With PBEsol, we obtain for the cubic Y2RhAg(110) surface in #225 a work function of 3.35 eV.

Calculations on the cubic Hf3Ag(311) surface in #221 with r2SCAN yield a work function of 3.69 eV.

With r2SCAN, we obtain for the D03 Fe3Ni(311) surface a work function of 4.08 eV.

Calculations on the monoclinic Ta3SeS8(001) surface in #11 with r2SCAN+rVV10 yield a work function of 4.89 eV.

With r2SCAN, we obtain for the orthorhombic Mg2Ga(013) surface in #62 a work function of 3.90 eV.

Calculations on the hexagonal Na5Ca3Pd(10-10) surface in #189 with r2SCAN yield a work function of 2.78 eV.

Calculations on the tetragonal Y2BC2(001) surface in #139 with PBEsol yield a work function of 2.97 eV.

Calculations on the orthorhombic RbAu2Ga(102) surface in #53 with r2SCAN yield a work function of 2.56 eV.

With r2SCAN+rVV10, we obtain for the tetragonal Mg6GeSb(115) surface in #129 a work function of 3.66 eV.

With r2SCAN, we obtain for the monoclinic Y4ZrRu2N(11-1) surface in #15 a work function of 3.41 eV.

Calculations on the cubic LiAuZn2(111) surface in #225 with r2SCAN yield a work function of 3.41 eV.

Calculations on the (210) surface of RhCuSi in Pnma with r2SCAN yield a work function of 4.92 eV.

Calculations on the tetragonal LaRu2As2(001) surface in #139 with r2SCAN yield a work function of 2.19 eV.

Calculations on the orthorhombic WNiB2(112) surface in #62 (nonmagnetic calculation) with r2SCAN yield a work function of 5.12 eV.

With r2SCAN, we obtain for the monoclinic MnFeSi2(20-1) surface in #4 a work function of 4.92 eV.

With PBEsol, we obtain for the (331) surface of Pd2Al in Fm-3m a work function of 4.71 eV.